PBE0@PBE gives a two-dimensional crystal of MoSSe (biaxially strained in plane by -1%) a theoretical VBM–CBM gap of 2.9 eV. PET-OMat-S (machine-learned potential) predicts that IrRu3Si4 (space group Pm) (remark: without LO-TO splitting) has a highest phonon wavenumber at q = 0 (without LO–TO splitting) of 427 cm^-1.